Simulation summary

With PBEsol+DMFT at 600 K, we obtain for orthorhombic LiLa4NiO8 (space group Cmmm) (double counting: following, kelvin: 600) a magnetic ions' share of the states at the poorer edge of that gap of 45 %.

With r2SCAN+U, we obtain for monoclinic Fe2O3 (space group Cm) a formation energy of -1.63 eV per atom. Measurements on Fe2O3 (haematite, R-3c) find a formation enthalpy of -824.2 kJ/mol, or -1.708 eV/atom (298.15 K).

With DFT-PBE, we obtain for triclinic MnCrF6 (space group P-1) a density of 3.58 g/cm³, an energy above competing phases of 33 meV/atom and a cohesive energy of 4.39 eV/atom.

With DFT-PBE, we obtain for hexagonal BaPtSi (space group P-6m2) a volume of 25.8 Å³ per atom.